Simulation summary

RPBE//r2SCAN+rVV10 run on Ge(100)-(2×1) slab, one SH plus one H per dimer, every SH on the same row side, etch step (*Ge)2(*GeH)Ge(SH) + HF(g) + H2O(g) → (*Ge)2GeF(SH) + *GeH2 + H2O(g) (HF breaking the Ge-Ge dimer bond, with H2O as the proton's relay), at a site where one Ge atom starts bonded to S at 2.26, Ge at 2.45, Ge at 2.46, Ge at 2.50 Å, 1.28 nm² cell (remark: not checked against measurements) finished: co-adsorption energy of both molecules before reaction (negative if bound) = -0.39 eV, reaction energy (from the separated reactants to the separated products) = 0.21 eV, reaction energy (from the separated reactants to the adsorbed products, before desorption) = 0.28 eV, desorption energy of the gaseous product = -0.07 eV
r2SCAN+rVV10 run on β-Si3N4(0001) surface with 6.0 NH2/nm² and 6.0 NH/nm², reaction N-Ti(NMe2)3* + NH3 + NH3 → N-Ti(NH2)(NMe2)2* + HNMe2 + NH3 (co-reactant's ligand exchange; following N-H* + Ti(NMe2)4 → N-Ti(NMe2)3* + HNMe2; the grafted Ti is bonded to one NH of the surface), 1.50 nm² cell (remark: not checked against measurements) finished: co-adsorption energy of both molecules before reaction (negative if bound) = -0.74 eV, reaction energy (from the separated reactants to the separated products) = 0.12 eV, reaction energy (from the separated reactants to the separated products, at the best site found) = -0.01 eV, reaction energy (from the separated reactants to the adsorbed products, before desorption) = -0.35 eV, desorption energy of both gaseous products = 0.47 eV
rev-vdW-DF2//r2SCAN+rVV10 run on α-cristobalite SiO2(101) slab terminated by 4.9 single Si–OH groups per nm² of surface, etch step (*NH)SiF2(CH3) + HF(g) + NH3(g) → *NH2 + NH3(g) + SiF3(CH3)(g) (HF breaking the last Si-N back bond, with NH3 as the proton's relay), 1.63 nm² cell (remark: not checked against measurements; a proton is already shared or passed in the adsorbed state) finished: co-adsorption energy of both molecules before reaction (negative if bound) = -1.69 eV